DFT results

According to HSE06 hybrid DFT, the nitrogen-nitrogen pair (N_O–N_O) in wurtzite ZnO (charge -1, spin 1/2, about Cs symmetry) has a net spin on all the N atoms of 0.80 electrons, a net spin on all the O atoms of 0.07 electrons and a net spin on all the Zn atoms of 0.13 electrons.